Calculations on the oxygen–phosphorus complex (O_C–P_Si) in 4H-silicon carbide (4H polytype, charge +1, Cs symmetry, atom: the defect's O, with 3 Si as neighbours) with RPBE at r2SCAN's lattice yield an Einstein frequency along the stiffest axis (all other atoms fixed) of 539 cm^-1. Calculations on the tellurium–chlorine complex (Te_Si–Cl_i) in silicon (Si) (charge +1, C1 but nearly Cs symmetry, atom: the defect's Cl, with 1 Si and 1 Te as neighbours) with DFT-r2SCAN (remark: may depend on the cell's size and k-points) yield an Einstein frequency along the stiffest axis (all other atoms fixed) of 412 cm^-1, a middle principal Einstein frequency of the atom with the rest of the lattice held fixed of 143 cm^-1 and an Einstein-oscillator wavenumber ν̃_E for one atom vibrating along its axis of smallest force constant in an otherwise rigid lattice of 56 cm^-1.